Compound	Space group	Case	Method	Remark	Result
hexagonal BiNZr2	P63/mmc, no. 194	at the lattice parameters of Zr2InN	GGA-PBEsol	-	density of electronic states g(E) within roughly 0.2 eV on either side of the Fermi level 0.516 states/eV per atom
AgInSe2	R-3m	+2% uniaxial strain along [11-20]	r2SCAN meta-GGA	-	density of electronic states g(E) within roughly 0.2 eV on either side of the Fermi level 0.191 states/eV per atom; average band velocity magnitude at E_F 3.409 10⁵ m/s; strain-induced change in total energy 1.841 meV per atom; uniaxial stress (+ tensile, − compressive) 1.396 GPa
tetragonal Al4LaPd5	P4/mmm, no. 123	-	PET-OMat-S (machine-learned potential)	without LO-TO splitting	maximum zone-center phonon frequency (no LO-TO splitting) 306 1/cm
Ag2CdSiS2Se2	C2	+1.6% uniaxial strain along [010], other dimensions held	GGA-PBEsol	-	calculated minimum direct band gap 0.648 eV
tetragonal AgFe3Ti8	P4/mmm, no. 123	-	r2SCAN meta-GGA	-	volume 14.8 Å^3/atom
orthorhombic GeNi3S4	Pmm2, no. 25	-	HSE06 hybrid DFT	doubtful: it includes the strain energy of another functional's geometry	ΔE vs. I-42m order 30.48 meV per atom
RhAu	I41/amd	-	GGA-PBEsol	-	volume 15.5 Å^3/atom
trigonal Pt2Tl3	P-3m1, no. 164	-	DFT-LDA	-	density of electronic states g(E) within roughly 0.2 eV on either side of the Fermi level 0.229 states/eV per atom
KAgO2	Pmmm	-2% biaxial strain in the (001) plane	GGA-PBEsol	-	hole effective mass (harmonic mean over directions) 1.613 mₑ; strain-induced change in total energy 5.506 meV per atom; mean biaxial stress (tension positive) -2.686 GPa
MnPt3Ni4	P4/mmm	+1% biaxial strain in the (001) plane	HSE06 hybrid DFT	not the ground state	calculated bandgap energy 0.00 eV
tetragonal LuP5Y4	I4/m, no. 87	under biaxial strain of +2% in the (001) plane	WC	-	density of electronic states g(E) within roughly 0.2 eV on either side of the Fermi level 0.108 states/eV per atom
trigonal MoN2Ta3	P3m1, no. 156	-	GGA-PBEsol	-	C33 453.0 GPa; C44 112.5 GPa; Poisson's ratio ν_H in the Hill approximation 0.321; aggregate compressional wave velocity V_P 5.542 km/s; v_t (polycrystal) 2.846 km/s; Debye temperature from elastic constants 404.2 K